Computed values

Ga on Al's site next to Ga on Al's site in α-Al2O3 [R-3c] (charge -1, spin 1/2, about C1 symmetry, nucleus: O with 2 Al at 1.79 to 1.86 Å and 2 Ga at 1.99 to 2.00 Å, 2.0 Å from the atom with the most spin) was studied in HSE06 (remark: this charge is never the stable one), where its ¹⁷O principal hyperfine coupling constant (smallest in magnitude) equals -170 MHz, its oxygen-17 hyperfine interaction tensor eigenvalue with the middle absolute value equals -170 MHz, its ¹⁷O A-tensor eigenvalue of largest magnitude equals -218 MHz and its core correction A1c to the ¹⁷O Fermi-contact hyperfine coupling equals 10.0 MHz. Within HSE06 on r2SCAN geometries, an O atom (bonded to 1 In and 2 Ga; 2.95 Å from the defect) at an O vacancy holding one H (charge +1; as H on metal; the missing O was bonded to 1 In, 1 Ga and 1 Zn; nearest metals Ga at 1.9 Å, Zn at 1.9 Å, In at 2.2 Å, Ga at 3.5 Å and Ga at 3.5 Å) in amorphous InGaZnO4 generated with a cooling rate of 3 K/ps (remark: such values missed their lab check; a learned potential made the glass) is found to have a ¹⁷O quadrupolar coupling constant C_Q of 5.88 MHz. A surface O atom (bonded to Mg, and to C of the adsorbate; 2.2 Å above the adsorbate-free surface's top heavy atom) beside reacted hexafluorobutadiene (split into C4F5 (on Mg and O) and F (on Mg)) on pristine MgO (100) facet (coverage 0.71 per nm²) was studied in r2SCAN on r2SCAN+rVV10 geometries (remark: other products may be lower), where its initial-state Bader charge of O (no core hole) equals -1.29 e and its Bader atomic charge q(O) in the core-hole final state, hole charge counted equals -0.73 e. Within binary-encounter-Bethe (BEB) theory on G0W0 levels//ωB97X-D3(BJ), gaseous BMe2(acac) (name: (acetylacetonato)dimethylborane) (remark: this method missed its lab check) is found to have a peak electron-impact TICS of 24.0 Å². A gallium-site vacancy neighboring sulfur incorporated on the arsenic sublattice in cubic gallium monoarsenide (net spin 1 μB at charge -1 and 0 μB at charge -2) was studied in DD-r2SCAN, where its mass-weighted displacement ΔQ between charge states -1 and -2 equals 2.49 amu^½ Å and its largest shift in atomic position between the relaxed -1 and -2 charge states equals 0.10 Å. The gold interstitial in zinc-blende GeSi (ordered model, charge +1, no free-carrier scattering, 1e20 defects/cm³) was studied in HSE06 (partly with r2SCAN force constants) + T-matrix and Boltzmann transport (remark: the same calculation in r2SCAN missed its lab check on dopants that give free carriers; may not be converged in the phonon mesh; the real, disordered material conducts heat much less well; rough, as an atom is too loosely held to be harmonic), where its 200 K lattice thermal conductivity equals 37.4 W/mK, its 400 K lattice thermal conductivity equals 25.0 W/mK and its 600 K lattice thermal conductivity equals 20.2 W/mK. Within HISS, an O(Hf)3 dangling-bond defect near the a-HfO2/ML-WS2 interface (1.8 Å into the amorphous HfO2 from interface 1, total charge 0, reaction: O-H + H′2 → O-H′ + HH′) (remark: one path at one site in one model; an end point may not be fully relaxed; not checked against measurements) is found to have an energy of the final state with respect to the neutral passivated site alone and a free H2 molecule of 0.13 eV. Within PBEsol at r2SCAN's lattice, substitutional oxygen in diamond (carbon) (charge -2, Cs but nearly C2v symmetry, atom: the defect's O, with 2 C as neighbours) is found to have a largest wavenumber from the one-atom partial Hessian (rest of the lattice frozen) of 926 cm⁻¹. Mn on Ga's site next to interstitial Be in wurtzite GaN [P63mc] (charge +2, spin 2, about Cs symmetry, nucleus: Ga with 4 N at 1.94 to 1.95 Å, 3.18 Å from the atom with the most spin, mean of 2 alike) was studied in PBEsol on HSE06 geometries, where its CQ(⁶⁹Ga) equals 3.96 MHz and its site spin magnetisation (Voronoi-cell integration) equals 0.014 electrons. Within r2SCAN ΔSCF, an N atom (bonded to 5 Ta at 2.08 to 2.22 Å; 2.1 Å from the defect's centre; 1.5 Å into the electrode from the electrode's outer plane) at interstitial H (3.2 Å into the electrode from the electrode's outer plane) in a stack of amorphous HfO2 between TaN(001) electrodes with 4.8 more O per nm² (remark: atoms' shifts narrowly missed their lab check; one small model of the interface; the stack has a lower, rebuilt form) is found to have a N 1s CEBE (zero at EF, scale calibrated to one measured line) of 397.14 eV and a N 1s BE shift vs. the mean BE inside the defect-free electrode of -0.88 eV. An O atom (neighbours Ga at 1.83 Å (which has 4 O), Zn at 1.90 Å (3 O), Zn at 2.00 Å (5 O); 2.53 Å from the defect) at an O vacancy (charge +1; the missing O was bonded to 2 Ga and 1 Zn; nearest metals Zn at 1.4 Å, Ga at 2.1 Å, Ga at 2.5 Å, Ga at 2.7 Å and Ga at 3.3 Å) in Ga-Zn-O in the amorphous phase (Ga:Zn at. ratio 1:2) was studied in HSE06 on r2SCAN geometries (remark: a learned potential made the glass; this form is never the stable one in HSE06), where its local s spin magnetization inside the PAW sphere equals 0.008 electrons and its on-site p spin magnetisation within the PAW radius equals 0.055 electrons. Within transition-state theory on r2SCAN+rVV10, the etch step (*Ge)Ge(OH)3 + H2O(g) + NH3(g) → *GeH + Ge(OH)4(g) + NH3(g) (H2O breaking the last Ge-Ge back bond, with NH3 as the proton's relay; once the site has reacted with 2 H2O) on (111) surface of germanium with every outermost atom terminated by a single hydrogen atom (1.25 nm² cell) (remark: this method missed its lab check on barriers) is found to have a log base 10 of the per-second reaction rate constant of the adsorbed species at 25 °C of -5.7, a log base 10 of the per-second reaction rate constant of the adsorbed species at 250 °C of 1.6 and a log base 10 of the per-second reaction rate constant of the adsorbed species at 600 °C of 5.4. Within transition-state theory on HSE06-D3(BJ)//r2SCAN+rVV10 with a ωB97M-V cluster correction, the etch step (*O)2SiCl2 + Cl2(g) → (*O)SiCl3 + *OCl (Cl2 breaking the Si-O back bond; once the site has reacted with 1 HCl) on Cl/α-cristobalite SiO2(101) at a coverage of 4.9 nm⁻² (1.63 nm² cell) (remark: r2SCAN+rVV10 missed its lab check on barriers; a lower path may exist) is found to have a common logarithm of the rate in s⁻¹ per empty site for crossing the barrier from the gas at 1 Torr and 25 °C of -48.5, a common logarithm of the rate in s⁻¹ per empty site for crossing the barrier from the gas at 1 Torr and 250 °C of -26.8, a common logarithm of the rate in s⁻¹ per empty site for crossing the barrier from the gas at 1 Torr and 600 °C of -15.2, a log base 10 of the per-second reaction rate constant of the adsorbed species at 25 °C of -43.1, a log base 10 of the per-second reaction rate constant of the adsorbed species at 250 °C of -19.7 and a log base 10 of the per-second reaction rate constant of the adsorbed species at 600 °C of -7.3. Within r2SCAN, the polar Pca2₁ phase of Hf0.5Zr0.5O2 doped with N on 3.12% of anion sites and compensated by vacancies on 1.56% of O sites ((111) film at -2% biaxial strain, one quasi-random Hf16Zr16O61N2 cell) (remark: not checked against measurements) is found to have an a-axis length of 5.222 Å, a cell length b of 5.020 Å and a c-axis lattice parameter of 5.068 Å. Within r2SCAN with a full core hole, an O atom (neighbours Ga at 1.94 Å (which has 5 O), In at 2.20 Å (6 O), In at 2.22 Å (5 O), In at 2.46 Å (5 O); 1.55 Å from the defect) at an O vacancy (charge 0; the missing O was bonded to 2 In and 1 Ga; nearest metals Ga at 1.6 Å, In at 1.7 Å, In at 2.7 Å, In at 2.9 Å and Ga at 3.4 Å) in In-Ga-O in the amorphous phase (In:Ga at. ratio 1:2) (1 eV broadening, energy scale calibrated to ZnO's measured peak) (remark: such values missed their lab check; a learned potential made the glass) is found to have an E_onset (O K-edge, σ = 0.25 Mb) of 530.90 eV, a center of gravity of the O K-edge absorption from 528 to 548 eV of 538.63 eV, an O K-edge XANES peak energy (peak 1 of 4) of 531.7 eV, an O K-edge XAS peak position (peak 2 of 4) of 533.7 eV, an oxygen K-edge NEXAFS peak position (3rd peak out of 4) of 539.3 eV and an O K-edge XAS peak position (4th of 4 peaks) of 545.8 eV. Within r2SCAN+rVV10//rev-vdW-DF2, H(ads) on Rh(211) predosed with O to 5.6 atoms per nm² (1.07 nm² cell) (remark: the same calculation in rev-vdW-DF2 missed its lab check on clean surfaces; the search may have missed a lower arrangement of the layer; the slab's lower magnetic state isn't used) is found to have an energy of formation from H2(g) of -0.55 eV and an adsorption energy difference from the bare surface (positive if weaker) of 0.13 eV. adsorbed CO on Hf/N-terminated HfN(100) was studied in rev-vdW-DF2, where its shortest C–Hf bond length between adsorbate and surface equals 2.24 Å and its adsorbate C–O bond length equals 1.16 Å. A C atom (in C9H17N2Zr; bonded to 3 H, N and Zr) of the adsorbed product of the step O-H* + ZrCp(NMe2)3 → O-Zr(C5H5)(NMe2)2* + HNMe2 on hydroxylated monoclinic HfO2 (001) facet with 7.6 μ-OH groups per nm² (coverage 0.95 per nm²) was studied in r2SCAN on r2SCAN+rVV10 geometries (remark: the product may have lower forms), where its initial-state Bader charge of C (no core hole) equals 0.32 e, its Bader atomic charge q(C) in the core-hole final state, hole charge counted equals -0.74 e and its Bader electron gain ΔN of the adsorbate in response to core ionization (overestimates the transferred charge) equals 0.18. Within transition-state theory on r2SCAN+rVV10, the reaction Si-O + H2S → Si-SH + H-O of one molecule with one Si-O bond in Si32C16O48H32 supercell representing OSG (SiCOH) with one CH2 bridge per three oxygen bridges (at one 1.62 Å bond picked for a low product, with the attacked Si bonded to 4 O, and the leaving O to 2 Si at an angle of 131° to the bond) (remark: not checked against measurements; the glass is a bond-switching model; may be several orders of magnitude too high; no tunnelling or back reaction) is found to have a log10 rate coefficient (s⁻¹, molecule already at the bond, 25 °C) of -36.2 and a log₁₀ of the pseudo-first-order rate constant per bond in s⁻¹, in equilibrium with gas at 1 bar and 25 °C of -36.8. Hf(NMe2)4 adsorbed on fluorinated anatase TiO2(001), with 4.7 terminal F per nm² (coverage 0.78 per nm², reacted: split into HfC6H18N3 (on F, O and Ti) and C2H6N (on Ti), 1 Hf-N bond opened) was studied in r2SCAN+rVV10 (remark: not checked against measurements; the real surface's reconstruction is left out; other products may be lower), where its reactive adsorption energy E_ads vs. gas-phase adsorbate (more negative = stronger binding) equals -3.56 eV. Within binary-encounter-Bethe (BEB) theory on G0W0 levels//ωB97X-D3(BJ), gaseous MgF2 (name: magnesium difluoride) (remark: not checked against measurements) is found to have an electron collisional ionisation rate coefficient in a Maxwellian plasma with kT_e = 2 eV of 2.9e-17 m³/s, an electron collisional ionisation rate coefficient in a Maxwellian plasma with kT_e = 3 eV of 4e-16 m³/s, an electron collisional ionisation rate coefficient in a Maxwellian plasma with kT_e = 5 eV of 3.8e-15 m³/s and an electron collisional ionisation rate coefficient in a Maxwellian plasma with kT_e = 10 eV of 2.5e-14 m³/s. A C atom (bonded to H, 2 C and Ru, and to Mo of the surface; C-C 1.44 to 1.49 Å, C-Ru 2.18 Å, C-surface Mo 2.46 Å) of intact adsorbed (benzene)(1,3-cyclohexadiene)ruthenium on adsorbate-free Mo (110) facet (coverage 0.89 per nm²) was studied in r2SCAN ΔSCF on r2SCAN+rVV10 geometries (remark: not checked against measurements; partly dissociated, with a bond stretched by over 18%), where its core-level C 1s binding-energy shift (relative to C bonded to H, 2 C and Ru in gaseous Ru(C6H6)(chd), 1.42, 1.43 and 2.13 Å from its heavy neighbours, after adding the adsorbate-free surface's work function) equals -0.44 eV, its initial-state part of the C 1s shift (relative to C bonded to H, 2 C and Ru in gaseous Ru(C6H6)(chd), 1.42, 1.43 and 2.13 Å from its heavy neighbours, after adding the adsorbate-free surface's work function) equals 2.12 eV and its final-state (screening) part of the C 1s shift (relative to C bonded to H, 2 C and Ru in gaseous Ru(C6H6)(chd), 1.42, 1.43 and 2.13 Å from its heavy neighbours, after adding the adsorbate-free surface's work function) equals -2.56 eV. Boron incorporated on the zinc sublattice in MgZnO2 [Pmc21, No. 26] (an ordered alloy) was studied in r2SCAN, where its Bader charge on B for defect charge state q = +1 equals 2.40 e. An O atom (bonded to 3 In and 1 Ga; 2.77 Å from the defect) at an O vacancy with one H 3.0 Å away (charge +1; as H on metal; the missing O was bonded to 2 In and 2 Ga; the metals nearest to the vacant site are In at 2.2 Å, Ga at 2.4 Å, Ga at 2.4 Å, In at 2.8 Å and Ga at 3.4 Å) in amorphous In-Ga oxide (In:Ga = 1:1) was studied in r2SCAN (remark: such values missed their lab check; a learned potential made the glass), where its ¹⁷O quadrupolar coupling constant C_Q equals 2.42 MHz and its EFG tensor asymmetry equals 0.71. Ge dissolved in ruthenium monosilicide [Pm-3m, No. 221] (rich limits set by the pure elements or spontaneous vacancies, ignoring other compounds) was studied in RPBE on r2SCAN geometries (remark: the same calculation in r2SCAN missed its lab check; may not be converged with the cell's size; this route is in doubt), where its activation energy for Ru-vacancy-mediated diffusion at equilibrium under Ru-rich conditions, referenced to the most stable site equals 7.13 eV and its equilibrium Ea for Ru-vacancy-assisted diffusion from the ground-state site, Si-rich equals 5.71 eV. An In atom (neighbours O at 2.06, 2.07, 2.29, 2.40 and 2.49 Å; H at 1.83 Å; nearest metal Ga at 2.99 Å; 1.83 Å from the defect) at interstitial H (charge -1; as H on metal; nearest metals In at 1.8 Å, In at 2.3 Å, In at 2.7 Å, In at 3.0 Å and Ga at 3.2 Å) in a-InGaZnO (In:Ga:Zn = 3:1:1) was studied in LAK on r2SCAN geometries (remark: such values missed their lab check, which had only other elements; a learned potential made the glass; usually not the lowest form at this charge), where its quadrupole coupling constant C_Q of ¹¹⁵In equals 341 MHz and its EFG tensor asymmetry equals 0.81. A random distribution of Nb on the Ru sublattice of elemental ruthenium [P63/mmc, No. 194] (3.1 per 100 lattice sites) was studied in PBEsol, where its density ρ equals 12.5 g/cm³ and its ΔV/V0 vs. the defect-free crystal with equal site count (uncertainty ≥ 0.5 percentage points) equals 1.0 %. A Ga atom (bonded to 4 O; 3.82 Å from the defect) at an O vacancy holding two H (charge 0; as two H on metals; the missing O was bonded to 3 Ga; nearest metals Ga at 1.7 Å, Ga at 1.9 Å, Ga at 2.3 Å, Ga at 3.3 Å and Ga at 3.4 Å) in Ga-Zn-O in the amorphous phase (Ga:Zn at. ratio 5:1) was studied in LAK on r2SCAN geometries (remark: such values missed their lab check; a learned potential made the glass), where its ⁷¹Ga quadrupole coupling C_Q (eQV_zz/h) equals 14.6 MHz. Within r2SCAN on r2SCAN+rVV10 geometries, a surface Pd atom (bonded to 9 Pd, and to Xe of the adsorbate; level with the adsorbate-free surface's top heavy atom) beside reacted XeF2 (split into Xe (on Pd) and 2 × F (on Pd)) on adsorbate-free Pd (111) facet (coverage 0.95 per nm²) (remark: other products may be lower) is found to have an initial-state Bader charge of Pd (no core hole) of 0.01 e and a Bader atomic charge q(Pd) in the core-hole final state, hole charge counted of 0.19 e. SiICH3(a) → CH3(a) + SiI(a), Ti5Si3(0001), Si/Ti termination was studied in rev-vdW-DF2 (remark: this method missed its lab check; the program warned about an electronic state; the saddle has no imaginary mode on a rigid slab), where its energy barrier for the surface reaction from the adsorbed initial state equals 1.23 eV. Within ωB97M-V/SMD//B3LYP-D4, the splitting in aqueous solution, by the F⁻ anion with the NH4⁺ cation, of the Si–N bond in the Si(NH2)2(OH)-N(SiH3)2 cluster used to model silicon nitride (3 further explicit waters, etchant at 1 mol/L, its parts already together, associative path) (remark: this method missed its lab check) is found to have a Gibbs free energy of the reactant complex relative to the separated reactants at 25 °C of 11.6 kJ/mol, a ΔG‡(TS1) vs. separated reactants (Si–F formation, 25 °C) of 46.9 kJ/mol, a Gibbs free energy of the first intermediate (adduct) relative to the separated reactants at 25 °C of -2.0 kJ/mol, a ΔG‡(TS2, H transfer) measured from the separated reactants at 25 °C of 41.8 kJ/mol, a second-intermediate free energy referenced to the free reactants (adduct, 25 °C) of 29.4 kJ/mol and a TS3 free energy relative to the reactants at infinite separation (Si-O bond-forming step with H transfer, T = 25 °C) of 50.3 kJ/mol. Within RPBE//rev-vdW-DF2, the elementary step MoNBr3* → MoBr3* + N* over Mo/N-terminated β-Mo2N(001) (remark: the barrier may be far too high, as the path may not begin at the reactant's lowest pose; a reactant or product has no intact minimum; further bonds break past the saddle) is found to have an energy barrier for the surface reaction from the adsorbed initial state of 1.60 eV.